Calculated properties

PBEsol on HSE06 bands with spin–orbit coupling run on AlP (space group P42/mnm, #136), under biaxial strain of +1% in the (100) plane finished: electron mobility at 300 K (mean over directions) = 315.4 cm²/(V s), electron mobility at 300 K (in the strained plane, on average) = 405.2 cm²/(V s), electron mobility at 300 K (normal to the strained plane) = 135.8 cm²/(V s), hole mobility at 300 K (mean over directions) = 107.7 cm²/(V s), hole mobility at 300 K (in the strained plane, on average) = 100.0 cm²/(V s), hole mobility at 300 K (normal to the strained plane) = 122.9 cm²/(V s) [experiment: unstrained AlP (phase not stated): electron mobility = 80 cm²/(V s) (300 K, maximum (intrinsic or purest) value)]